Calculated properties

C16H14IN3O2 (space group P1); r²SCAN with spin–orbit coupling; magnitude of the valence-band spin splitting: 30 meV; valence-band spin-splitting strength αv: 0.15 eV Å; energy separation of the spin-split conduction bands: 0.00 meV
C4H12O6P2 (space group P-1); r²SCAN with spin–orbit coupling; magnitude of the valence-band spin splitting: 0.00 meV; valence-band spin-splitting strength αv: 0.00 eV Å; energy separation of the spin-split conduction bands: 0.00 meV; spin-splitting coefficient αCB: 0.00 eV Å
Hg3GeTe2F6 (space group P-3m1); r²SCAN with spin–orbit coupling; magnitude of the valence-band spin splitting: 0.00 meV; valence-band spin-splitting strength αv: 0.00 eV Å; energy separation of the spin-split conduction bands: 0.00 meV; spin-splitting coefficient αCB: 0.00 eV Å
beta-Ge3N4; r²SCAN with spin–orbit coupling; magnitude of the valence-band spin splitting: 0.00 meV; valence-band spin-splitting strength αv: 0.00 eV Å; energy separation of the spin-split conduction bands: 0.00 meV; spin-splitting coefficient αCB: 0.00 eV Å
CsVN2 (space group Fd-3m); r²SCAN with spin–orbit coupling; magnitude of the valence-band spin splitting: 0.00 meV; valence-band spin-splitting strength αv: 0.00 eV Å; energy separation of the spin-split conduction bands: 0.00 meV; spin-splitting coefficient αCB: 0.00 eV Å
Na2CaPbO4 (space group P2/m); r²SCAN with spin–orbit coupling; magnitude of the valence-band spin splitting: 0.00 meV; valence-band spin-splitting strength αv: 0.00 eV Å; energy separation of the spin-split conduction bands: 0.00 meV; spin-splitting coefficient αCB: 0.00 eV Å
K2ThCl6 (space group P21/c); r²SCAN with spin–orbit coupling; magnitude of the valence-band spin splitting: 0.00 meV; valence-band spin-splitting strength αv: 0.00 eV Å; energy separation of the spin-split conduction bands: 0.00 meV; spin-splitting coefficient αCB: 0.00 eV Å
Ag3Bi7S12 (space group C2/m); r²SCAN with spin–orbit coupling; magnitude of the valence-band spin splitting: 0.00 meV; valence-band spin-splitting strength αv: 0.00 eV Å; energy separation of the spin-split conduction bands: 0.00 meV; spin-splitting coefficient αCB: 0.00 eV Å
RbNaScCl5 (space group C2/c); r²SCAN with spin–orbit coupling; magnitude of the valence-band spin splitting: 0.00 meV; valence-band spin-splitting strength αv: 0.00 eV Å; energy separation of the spin-split conduction bands: 0.00 meV; spin-splitting coefficient αCB: 0.00 eV Å
Sr10N5BrCl4 (space group R-3m); r²SCAN with spin–orbit coupling; magnitude of the valence-band spin splitting: 0.00 meV; valence-band spin-splitting strength αv: 0.00 eV Å; energy separation of the spin-split conduction bands: 0.00 meV; spin-splitting coefficient αCB: 0.00 eV Å
C3H2N6O2 (space group P212121); r²SCAN with spin–orbit coupling; magnitude of the valence-band spin splitting: 1 meV; energy separation of the spin-split conduction bands: 0.00 meV
Ga2SbOCl7 (space group P2_1/m); r²SCAN with spin–orbit coupling; magnitude of the valence-band spin splitting: 0.00 meV; valence-band spin-splitting strength αv: 0.00 eV Å; energy separation of the spin-split conduction bands: 0.00 meV; spin-splitting coefficient αCB: 0.00 eV Å
RbAgLa2Br8 (space group P2/m); r²SCAN with spin–orbit coupling; magnitude of the valence-band spin splitting: 0.00 meV; valence-band spin-splitting strength αv: 0.00 eV Å; energy separation of the spin-split conduction bands: 0.00 meV; spin-splitting coefficient αCB: 0.00 eV Å
ScF3 (space group R-3c); r²SCAN with spin–orbit coupling; magnitude of the valence-band spin splitting: 0.00 meV; valence-band spin-splitting strength αv: 0.00 eV Å; energy separation of the spin-split conduction bands: 0.00 meV; spin-splitting coefficient αCB: 0.00 eV Å
ZnBeS2 (space group Cm); r²SCAN with spin–orbit coupling; magnitude of the valence-band spin splitting: 0.00 meV; valence-band spin-splitting strength αv: 0.08 eV Å; energy separation of the spin-split conduction bands: 0.00 meV
KLa(CO3)2 (space group C2/c); r²SCAN with spin–orbit coupling; magnitude of the valence-band spin splitting: 0.00 meV; valence-band spin-splitting strength αv: 0.00 eV Å; energy separation of the spin-split conduction bands: 0.00 meV; spin-splitting coefficient αCB: 0.00 eV Å
SrLuGe4N7 (space group P6_3mc); r²SCAN with spin–orbit coupling; magnitude of the valence-band spin splitting: 0.00 meV; energy separation of the spin-split conduction bands: 0.00 meV
trigonal LaF3; r²SCAN with spin–orbit coupling; magnitude of the valence-band spin splitting: 0.00 meV; valence-band spin-splitting strength αv: 0.00 eV Å; energy separation of the spin-split conduction bands: 0.00 meV; spin-splitting coefficient αCB: 0.00 eV Å
LiAlB2O5 (space group C2/c); r²SCAN with spin–orbit coupling; magnitude of the valence-band spin splitting: 0.00 meV; valence-band spin-splitting strength αv: 0.00 eV Å; energy separation of the spin-split conduction bands: 0.00 meV; spin-splitting coefficient αCB: 0.00 eV Å
NaTaS2 (space group P63/mmc); r²SCAN with spin–orbit coupling; magnitude of the valence-band spin splitting: 0.00 meV; valence-band spin-splitting strength αv: 0.00 eV Å; energy separation of the spin-split conduction bands: 0.00 meV; spin-splitting coefficient αCB: 0.00 eV Å
C11H8O3 (space group C2/c); r²SCAN with spin–orbit coupling; magnitude of the valence-band spin splitting: 0.00 meV; valence-band spin-splitting strength αv: 0.00 eV Å; energy separation of the spin-split conduction bands: 0.00 meV; spin-splitting coefficient αCB: 0.00 eV Å
Cs4SeS (space group P4/mmm); r²SCAN with spin–orbit coupling; magnitude of the valence-band spin splitting: 0.00 meV; valence-band spin-splitting strength αv: 0.00 eV Å; energy separation of the spin-split conduction bands: 0.00 meV; spin-splitting coefficient αCB: 0.00 eV Å
beryl (Be3Al2Si6O18); r²SCAN with spin–orbit coupling; magnitude of the valence-band spin splitting: 0.00 meV; valence-band spin-splitting strength αv: 0.00 eV Å; energy separation of the spin-split conduction bands: 0.00 meV; spin-splitting coefficient αCB: 0.00 eV Å
Sr3MgH8 (space group P63mc); r²SCAN with spin–orbit coupling; magnitude of the valence-band spin splitting: 0.00 meV; energy separation of the spin-split conduction bands: 0.00 meV